Calculated properties

r2SCAN meta-GGA gives Mg2Cd5HgTe8 in Cm a formation energy per atom of -0.6 eV/atom.

DFT (PBEsol) predicts that RhZnSb in F-43m has a formation energy per atom of -0.3 eV/atom.

rev-vdW-DF2 predicts that Nb2Pt2Ag5Pd3 in Cm (remark: doubtful: it includes the strain energy of another functional's geometry) has a formation energy per atom of -0.1 eV/atom.

DFT-LDA predicts that ZnAu3 in P-6m2, hexagonal (remark: doubtful: it includes the strain energy of another functional's geometry) has a formation energy per atom of -0.1 eV/atom.

PET-OMat-S (machine-learned potential) predicts that EuGa in C2/m has a formation energy per atom of -0.5 eV/atom.

MS0 predicts that SrZnCl4 in I41/a has a formation energy per atom of -1.9 eV/atom.

r²SCAN+rVV10 predicts that W2Mo5CrN8 in P3m1 has a formation energy per atom of -0.5 eV/atom.

DFT (PBEsol) predicts that DyCu2Si2 in I4/mmm has a formation energy per atom of -0.6 eV/atom.